1. Ga2S (space group P6_3/mmc, hexagonal): r2SCAN+rVV10 density 5.15 g/cm³, energy above competing phases 319 meV/atom, cohesive energy 3.24 eV/atom, states at Fermi level 0.24 per eV per atom; vs lab value: Ga2S (hexagonal): density 4.2 g/cm³
2. RuOsSi4 (space group Cmce, orthorhombic), carriers: holes: a model fitted to full electron-phonon transport (PBEsol, on bands fitted to HSE06's) best power factor with holes, as a mean over directions, by a model fitted to full matrix elements 12 μW/(cm K²)
3. Re2Mn3Si (space group P6_3/mmc, hexagonal): r²SCAN volume 12.4 Å³ per atom
4. Tl2SnTeS2 (space group Pnma, orthorhombic), (0 0 1) face: r2SCAN+rVV10 ionization energy 4.86 eV
5. MgZnSiO4 (space group R3, rhombohedral): HSE06 calculated least direct gap 5.47 eV
6. Ti16Co13 (space group I-43m, cubic): r²SCAN volume 13.6 Å³ per atom
7. Sc2RhIr (space group Fm-3m, cubic): r²SCAN density 9.66 g/cm³, energy above competing phases -6 meV/atom, cohesive energy 6.27 eV/atom, states at Fermi level 0.27 per eV per atom
8. InSnTaO6 (space group P321, trigonal): r²SCAN bulk modulus 182 GPa